Simulation summary

C2 Si1 Zr1 in P3m1, trigonal, 12% unlike-species pairs, P3m1 ordering by HSE06@PBE -> calculated bandgap 1.3 eV
pilsenite (Bi4Te3) in R-3m, rhombohedral, -1.5% biaxial strain parallel to (0001) by LDA -> calculated bandgap 0.0 eV
ordered AlSe0.5S0.5, 2D slab, keeping the Ga2SeS lattice by PBE -> calculated bandgap 2.0 eV
SnGe in R-3m, -4.5% biaxial strain in the (11-20) plane, other dimensions held by PBEsol -> calculated bandgap 0.0 eV
BeY3PS4 in P-43m by PBE -> calculated bandgap 1.7 eV
Bi2 O2 Se1 in I4/mmm, tetragonal by HSE06@PBE -> calculated bandgap 1.2 eV
8H-ZnS, under uniaxial strain of +2% in the [0001] direction by PBE -> calculated bandgap 1.9 eV [observed: unstrained ZnS (8H, P63mc): band gap 3.83 eV]
ordered Hf0.75Zr0.25O2 in P-42m, tetragonal, under uniaxial strain of -1% in the [001] direction by GLLB-SC -> calculated bandgap 7.5 eV
Hg1 S2 Se1 Zn2 in Cm, monoclinic by HSE06@PBE -> calculated bandgap 1.9 eV
Si7C3Ge4 in R3m, -3% biaxial strain in the (0001) plane, other dimensions held by PBE -> calculated bandgap 0.0 eV
potassium zinc chloride (K3ZnCl5) in I4/mcm, tetragonal by PBE -> calculated bandgap 4.3 eV
ordered PbZr0.5Ti0.5O3 in R3m, rhombohedral by r²SCAN -> calculated bandgap 3.0 eV
ordered Hf0.25Ti0.75O2 in C2/m, monoclinic, +2% biaxial strain parallel to (100) by PBE -> calculated bandgap 1.9 eV
hexagonal Rb3Sb in P6_3/mmc, hexagonal, -1.2% biaxial strain parallel to (0001) by PBEsol (remark: doubtful: the gap is so narrow that the bands may be crossed or inverted) -> calculated bandgap 0.1 eV [observed: Rb3Sb (cubic, Li3Bi type, Fm-3m): band gap 1.0 eV (p-type)]
indium copper scandium oxide (InCuSc2O4) in P-6m2, hexagonal by HSEsol -> calculated bandgap 0.0 eV
ordered In0.5Ga0.5AlS3 in R3, rhombohedral by HSE06@PBE -> calculated bandgap 2.5 eV